4H-SiC, point defect Bᵢ, 4H polytype, charge 0, spin 1/2, about Cs symmetry, nucleus: C with 4 Si at 1.86 to 1.89 Å, 2.81 Å from the atom with the most spin, mean of 2 alike; DD-PBE0 on HSE06 geometries (remark: this charge is never the stable one); isotropic HFCC for ¹³C 17.3 MHz; b(¹³C) (where A∥ = a + 2b) 1.63 MHz; local spin population from Voronoi analysis 0.018 electrons
F on O's site in amorphous Ga-Zn oxide (Ga:Zn = 1:5), at an O site originally bonded to Ga at 1.82 Å, Zn at 1.96 Å, Zn at 2.02 Å, Zn at 2.38 Å; HISS (remark: a learned potential made the glass; not checked against measurements; one site in one model); O vacancy filling energy relative to ½F₂ (q = 0 empty, q = +1 filled, E_F at the CBM, negative if exothermic) -3.78 eV; O vacancy filling energy relative to ½F₂ (q = +2 empty, q = +1 filled, E_F at the CBM, negative if exothermic) -6.01 eV
aqueous reaction H8F2O5Si5 (SMILES F[Si]1(F)O[SiH2]O[SiH2]O[SiH2]O[SiH2]O1) + H2O → SiF2(OH)(OSiH2OSiH2OSiH2OSiH2OH), undissociated molecules at 1 mol/L in pure water, no explicit solvent; LC-ωPBE-D3(BJ)/SMD//B3LYP-D4 (remark: checked against only a few measurements); Gibbs free energy of reaction at 25 °C 24.2 kJ/mol
Pca2₁ ZrO₂ with Ce on 6.25% of cation sites, the dopants filling neighbouring cation planes one after another along b, stress-free, Zr30Ce2O64 cell; r²SCAN; mean static relative permittivity at constant strain 27.3; static k value along the long a-axis at fixed strain 22.9; ε_22^S (static) 29.1; low-frequency dielectric constant along [001], the polar axis, at constant strain 29.9
splitting of surface-bound C₂H₂ into 2 surface-bound CH fragments on rhodium(111) with a pre-existing nitrogen coverage of 4.0 atoms per nm², 1.01 nm² cell; optB88-vdW//rev-vdW-DF2 (remark: the same calculation in rev-vdW-DF2 missed its lab check on clean surfaces' barriers; the saddle has no imaginary mode on a rigid slab; any barrier to entering the layer is left out; DFT didn't follow the whole path); transition-state energy relative to the gas-phase reactant -1.71 eV
GaN, V_{Ga}-Fᵢ pair, charge +1, spin 3/2, about C3v symmetry, nucleus: Ga with 4 N at 1.92 to 1.94 Å, 1.92 Å from the atom with the most spin, mean of 6 alike; HSE06 (remark: a state with opposed spins is lower; the ground state is unsure); ⁶⁹Ga quadrupolar coupling constant C_Q 9.79 MHz; asymmetry of the EFG tensor 0.71; local spin population from Voronoi analysis -0.005 electrons; l = 0 projected spin population in the atom's PAW sphere -0.006 electrons; integrated p spin density inside the atomic PAW sphere -0.012 electrons; d-projected spin magnetization within the atom's PAW sphere 0.009 electrons
SiH₂Cl₂ + Si₂H₆ → SiH₃SiH₂Cl + SiH₃Cl silylation transition state in the gas phase, singlet path; ωB97X-D3(BJ); magnitude of ν_imag 244 cm-1; Si···Si separation in the additional bonding interaction between the two reactants 2.71 Å; Mayer bond index of the additional Si–Si bond between the reactant fragments 0.34; net charge of the first reactant fragment from Hirshfeld population analysis -0.18 e
gas-phase EI fragmentation pathway MoO₂Cl(OH) + e⁻ → MoOCl(OH) + O⁺ + 2e⁻; ωB97M-V//ωB97X-D3(BJ) (remark: not checked against measurements); 0 K thermochemical threshold energy 19.77 eV